c-CCCH2CHCHCCH2CH/Rh(211) by rev-vdW-DF2 -> shortest C-Rh distance (adsorbate C, surface Rh) 2.06 Å, largest C-C bond length inside the adsorbate 1.55 Å